Task: estimate the rev-vdW-DF2 result for the CH3NH/Ru(10-15) adsorption system.
Answer: minimum adsorbate–surface N–Ru distance 2.10 Å, r(C–H) within the adsorbate 1.10 Å, r(C–N) within the adsorbate 1.47 Å and r(N–H) within the adsorbate 1.02 Å

Q: What does HSE06 ΔSCF on r2SCAN+rVV10 geometries give for a surface Si atom (bonded to Cl and Si, and to 2 F of the adsorbate; 0.1 Å above the adsorbate-free surface's top heavy atom) beside reacted ClF3 (split into Cl (on Si) and 3 × F (on Si)) on 2×1-reconstructed Si(100) slab with both atoms of every dimer singly Cl-terminated (coverage 0.85 per nm²) (remark: other products may be lower)?
A: The Si 2p3/2 BE (vs. E_vac of the adsorbate-free surface, one-point calibration to experiment) is 108.30 eV and the Si 2p3/2 chemical shift referenced to the substrate's own Si 2p3/2 line is 3.23 eV.